According to LDA, an isolated sheet of ordered HfS1.5Se0.5 (space group No. 6) (3 layers) has an electron affinity of 5.4 eV.
According to r2SCAN, a (10-10) slab of BaO (space group No. 194) (11.7 Å film) has an electron affinity of 0.8 eV. As measured, BaO (Fm-3m) has an electron affinity of 0.57 eV.
At the PBEsol level, a (010) slab of Sc2Te3 (space group No. 15) (18.3 Å film) shows an electron affinity of 4.6 eV.
According to HISS, a (11-20) slab of YZnAsO (space group No. 166) (7.8 Å film) has an electron affinity of 2.6 eV.
According to HSE06, a (001) slab of CdAs2 (space group No. 14) (12.3 Å film) has an electron affinity of 4.7 eV.
According to r²SCAN+rVV10, a (001) slab of α-PbCl2-type MnF2 (13.7 Å film) (remark: not the ground state) has an electron affinity of 3.7 eV.
At the r2SCAN level, a (110) slab of Rb4HfTe4 (space group No. 121) (20.9 Å film) shows an electron affinity of 1.7 eV.
At the vdW-DF-C09 level, a (110) slab of TiO2-II (space group No. 60) (10.5 Å film) shows an electron affinity of 4.5 eV. Measurements on TiO2 (phase not stated) find an electron affinity of 4.8 eV (single crystal, (110) face, derived from measured work function minus bulk Fermi level depth, UPS and conductivity).
According to r²SCAN+D3(BJ), a (11-20) slab of Rb2K2CdP2 (space group No. 166) (11.6 Å film) has an electron affinity of 1.8 eV.
At the rVV10 level, a sheet of PdSeO3 (space group C2/m) (2 layers) shows an electron affinity of 4.6 eV.
According to HSE06, a (110) slab of ordered LiBr0.5I0.5 (space group No. 122) (8.6 Å film) has an electron affinity of 1.8 eV.
According to r²SCAN+D3(BJ), an isolated sheet of ordered SnSe1.5Te0.5 (space group No. 31) (1 layer) (remark: doubtful) has an electron affinity of 5.2 eV.
At the PBEsol level, a (11-20) slab of InAl4P3Sb2 (space group No. 160) (6.2 Å film) shows an electron affinity of 5.0 eV.
According to r2SCAN, the (010) surface of AgGaTe2 (space group P21/c) (4.1 Å film) has an electron affinity of 3.5 eV.
At the PBEsol level, a (110) slab of Pb3SnSe4 (space group No. 123) (15.1 Å film) shows an electron affinity of 3.9 eV.
At the PBEsol level, a (100) slab of Fr2MoOCl5 (space group No. 107) (14.5 Å film) shows an electron affinity of 4.7 eV.
At the BEEF-vdW level, a (100) slab of LaAuO3 (space group No. 11) (15.3 Å film) shows an electron affinity of 2.8 eV.
According to r²SCAN+D3(BJ), a sheet of Bi2S2Te (space group R3m) (2 layers) (remark: doubtful) has an electron affinity of 5.9 eV.
At the HISS level, Sn substituting for Ga in a sheet of GaSF (1 in 12) (remark: doubtful) shows an electron affinity of 5.7 eV.
According to HSE06, the (100) surface of CdHg4Se3Te2 (space group Imm2) (4.5 Å film) has an electron affinity of 3.9 eV.
According to HISS+SOC, the (100) surface of RbNaZnS2 (space group C2/c) (10.1 Å film) has an electron affinity of 2.9 eV.
At the PBEsol level, a (11-20) slab of InAlAsSb (space group No. 160) (6.5 Å film) shows an electron affinity of 4.8 eV.
According to HSE06, a (010) slab of Sr2LuNbO6 double perovskite (11.6 Å film) has an electron affinity of 1.9 eV.
At the HSE12s+SOC level, a (11-20) slab of InAl4N2P3 (space group No. 160) (7.3 Å film) shows an electron affinity of 3.9 eV.
According to r²SCAN+D3(BJ)-ATM, a (010) slab of α-Rb2Te (space group No. 62) (11.0 Å film) has an electron affinity of 1.3 eV. In the lab, Rb2Te (phase not stated) shows an electron affinity of 0.5 eV.
According to LDA, an isolated sheet of Sn3O4 (space group No. 14) (2 layers) has an electron affinity of 3.2 eV.
At the PBEsol level, the (11-20) surface of KCrOsO6 (space group P312) (10.2 Å film) (remark: not the ground state) shows an electron affinity of 5.5 eV.
At the PBEsol level, a (11-20) slab of ordered Cs0.2Rb0.8I (space group No. 166) (10.4 Å film) shows an electron affinity of 1.8 eV.
At the optB88-vdW level, a (110) slab of Sr2MgBi2 (space group No. 36) (18.8 Å film) shows an electron affinity of 2.1 eV.
At the r2SCAN level, a (11-20) slab of ordered Mg0.5Hg0.5Te (space group No. 156) (9.2 Å film) shows an electron affinity of 3.9 eV.
According to LDA, a (001) slab of LiScF4 (space group No. 88) (7.5 Å film) has an electron affinity of 3.4 eV.
At the r²SCAN+D4 level, a (100) slab of Cs2TeCl4Br2 (space group No. 139) (3.8 Å film) shows an electron affinity of 3.5 eV.